MgBe₂Zn₃Te₆ in No. 156 by SevenNet-l3i5 (machine-learned potential) → G_Hill 19.04 GPa, VRH-averaged elastic modulus E 49.76 GPa, C11 69.21 GPa, C12 34.90 GPa, C13 22.10 GPa, C33 89.41 GPa
ordered AlAs₀.₂₅Sb₀.₇₅ in No. 160 by DFT (PBEsol) → formation energy from the elements -0.16 eV per atom